1. AuCo2MnN in P4/mmm, tetragonal: PET-OMat-S (machine-learned potential) (remark: without LO-TO splitting) highest Γ-point phonon frequency 518 cm-1
2. PdSe$_2$F in C222$_1$, no. 20, +3% uniaxial strain parallel to [100]: hybrid DFT (HSE06) computed band-gap energy 0.00 eV
3. TaCu$_3$ in P6$_3$/mmc, no. 194: DFT-PBEsol electronic density of states near the Fermi level (within about 0.2 eV) 0.812 states/eV per atom
4. AlSb3Nb4O16 in P1: DFT (r2SCAN) volume per atom 14.0 A^3/atom
5. IrPtSn$_4$ in P4/mmm, no. 123, biaxially strained by +1.6% in the (001) plane, cell otherwise fixed: SG4 strain energy 9.267 meV per atom, ⟨σ$_∥$⟩ (tension positive) 4.175 GPa
6. RuCu in P4/nmm, no. 129: TM (remark: doubtful: the cell isn't fully relaxed) formation energy per atom 0.16 eV per atom
7. Ag$_2$InO$_4$ in I4$_1$/a, no. 88: SevenNet-0 (machine-learned potential) (remark: without LO-TO splitting) highest Γ-point phonon frequency 545 cm-1
8. LiCaAs in P6$_3$/mmc, no. 194, lattice fixed to that of LiSrAs: GW (G₀W₀@HSE06) computed E$_g$ (direct) 2.095 eV
9. ordered Mg$_{0.75}$Hg$_{0.25}$S in Cmmm, no. 65: DFT-PBEsol (remark: doubtful: two programs disagree under PBEsol) lowest zone-center optical phonon frequency (negative if imaginary) -54.02 cm-1
10. K$_3$Sc$_3$Se$_2$STe$_3$ in Cm, no. 8: r2SCAN+D3(BJ)-ATM (remark: doubtful) effective mass of electrons 0.70 m_0
11. LaAgMg5 in P4/mmm: DFT (r2SCAN) electronic density of states near the Fermi level (within about 0.4 eV) 0.708 states/eV per atom, ω$_{max}$(Γ) of the simulation cell 230.8 cm-1
12. NbPtIn in F$\bar{4}$3m, no. 216: PBEsol on HSE06 bands with spin–orbit coupling 300 K electron mobility averaged over x, y and z 794.3 cm2/V·s, directionally averaged hole mobility at 300 K 866.8 cm2/V·s
13. CaBeF$_4$ in I4$_1$/a, no. 88: SevenNet-0 (machine-learned potential) (remark: without LO-TO splitting) highest Γ-point phonon frequency 744 cm-1
14. ordered Cd$_{0.5}$Zn$_{0.5}$Al$_2$O$_4$ in R3m, no. 160: DFT (r2SCAN) volume per atom 10.1 A^3/atom
15. wolframite-type GaTaO$_4$, +0.5% uniaxial strain parallel to [100]: DFT (r2SCAN) strain energy 0.173 meV per atom, longitudinal stress in uniaxial tension (+) or compression (−) 1.048 GPa
16. GaAlP2 in P-4m2, -1.5% uniaxial strain along [100]: PET-OMat-S (machine-learned potential) volume per atom 20.7 A^3/atom
17. HfAuAgZn in F$\bar{4}$3m, no. 216: PET-OMat-S (machine-learned potential) (remark: without LO-TO splitting) highest Γ-point phonon frequency 137 cm-1
18. InAl3SbAs3 in Pm: hybrid DFT (HSE06) formation energy per atom -0.46 eV per atom
19. NiPt$_3$ in Pm$\bar{3}$m, no. 221, lattice fixed to that of TaPt$_3$: DFT-PBEsol (remark: without LO-TO splitting) highest Γ-point phonon frequency 160 cm-1
20. LaTi$_2$Ga$_4$ in I4/mmm, no. 139: PET-OMat-S (machine-learned potential) lowest zone-center optical phonon frequency (negative if imaginary) 100.7 cm-1
21. RbKZnO2 in I4mm: r2SCAN+D3(BJ) (remark: doubtful: it includes the strain energy of another functional's geometry) formation energy per atom -1.44 eV per atom
22. Zn$_3$PtSn$_8$ in Pm$\bar{3}$m, no. 221: optB88-vdW (remark: doubtful) electronic density of states near the Fermi level (within about 0.4 eV) 0.531 states/eV per atom
23. Nb$_2$IrRh in P4/mmm, no. 123: WC volume per atom 15.5 A^3/atom
24. Ca$_2$Ni$_3$As in R$\bar{3}$m, no. 166: DFT-PBEsol formation energy per atom -0.41 eV per atom